cubic Ir₃Ge₇ (Im3̄m), uniaxial strain ∥ [001]: -0.5% | r2SCAN | DOS near EF (about ±0.4 eV): 0.161 states/eV per atom | strain energy: 0.350 meV atom⁻¹ | σ (uniaxial, tension positive): -1.213 GPa